DFT results

formula & space group & case & theory & remark & ΔE_sub [eV] \\
\hline
stannite Cu₂CoSnSe₄ & - & Hg atom occupying a Cu lattice site, 1 in 8 & r2SCAN+rVV10 & - & 0.74 \\
Sc₆PdSi₂ & #157 & Bi atom occupying a Si lattice site, 1 in 6 & optB88-vdW & doubtful: it includes the strain energy of another functional's geometry & 0.28 \\
TaTi₂C₃ & #164 & B atom occupying a C lattice site (next to 3 Ta and 3 Ti), 1 in 12 & HSE06 hybrid DFT & - & 0.52 \\
Hf3Si2 & P4/mbm & Na substituting for Hf (6-fold site), 1 in 18 & vdW-DF-cx & doubtful: it includes the strain energy of another functional's geometry & 3.31 \\
Ca2Br3Cl & Pm & Cu substituting for Ca (next to 5 Br and 1 Cl), 1 in 8 & r2SCAN meta-GGA & - & 6.36 \\
PtNi3Ge2 & P4mm & Pb substituting for Ge (next to 5 Ni and 4 Pt), 1 in 8 & r2SCAN meta-GGA & - & 1.78 \\
Na₂HgSnSe₄ & #82 & In atom occupying a Hg lattice site, 1 in 4 & DFT (PBEsol) & - & -0.16 \\
FeGa₃ & #136 & Bi atom occupying a Fe lattice site, 1 in 8 & r2SCAN+rVV10 & - & 4.63 \\
Ruddlesden-Popper K₃Zn₂F₇ & - & Sr atom occupying a K lattice site (12-fold site), 1 in 6 & PET-OMAD-S (machine-learned potential) & - & -0.91 \\
Sn₅Ge₂Si₅ & #1 & Ga atom occupying a Sn lattice site (site 1 of 5), 1 in 10 & HSE06 hybrid DFT & doubtful: it includes the strain energy of another functional's geometry & -0.16 \\
MnPdCu4 & F-43m & Re substituting for Mn, 1 in 4 & r2SCAN meta-GGA & - & 2.02 \\
Ag₂CuSbS₄ & #121 & I atom occupying a S lattice site, 1 in 16 & HSE06 hybrid DFT & doubtful: it includes the strain energy of another functional's geometry & 0.66 \\
ZrSnS₂Se₂ & #12 & Bi atom occupying a Se lattice site (next to 1 Sn and 2 Zr), 1 in 8 & DFT-LDA & doubtful: it includes the strain energy of another functional's geometry & 0.59 \\
Pb₇SnS₈ & #123 & P atom occupying a S lattice site (site 3 of 4), 1 in 16 & DFT (PBEsol) & doubtful & 1.64 \\
Ag2HgSnTe4 & I-42m & Li substituting for Hg, 1 in 4 & PET-MAD-S 1.6+D3(BJ) (machine-learned potential) & - & -1.39 \\
Hf₄Ir₃Cu & #139 & Ni atom occupying an Ir lattice site (8-fold site), 1 in 12 & SOGGA & doubtful: it includes the strain energy of another functional's geometry & 1.10 \\
CuHg₂GaS₄ & #82 & Al atom occupying a Hg lattice site (site 1 of 2), 1 in 8 & vdW-DF2 & doubtful: it includes the strain energy of another functional's geometry & -2.51 \\
Co2AlSi2 & P-3m1 & As substituting for Si, 1 in 18 & r2SCAN meta-GGA & - & 1.04 \\
SnZnCrSe4 & Imma & Ge substituting for Sn, 1 in 4 & MACE-MPA-0 (machine-learned potential) & - & 0.16 \\
BaPdZn₂ & #63 & Co atom occupying a Pd lattice site, 1 in 8 & HSE06 hybrid DFT & - & 2.86 \\
La2Pd4Ge3Si & P-4m2 & Ag substituting for Pd (site 1 of 3), 1 in 16 & optB88-vdW & doubtful: it includes the strain energy of another functional's geometry & 0.95 \\
PdAu₂Cu₄Sn₅ & #156 & Ni atom occupying a Cu lattice site (site 1 of 4), 1 in 12 & SOGGA & doubtful: it includes the strain energy of another functional's geometry & -0.58 \\
La₂Ir₃CuP₄ & #21 & Ag atom occupying an Ir lattice site (4-fold site), 1 in 9 & BEEF-vdW & doubtful: it includes the strain energy of another functional's geometry & 0.41 \\
ZrPdIn5 & P4/mmm & Cu substituting for Pd, 1 in 4 & HSE06 hybrid DFT & - & 1.77 \\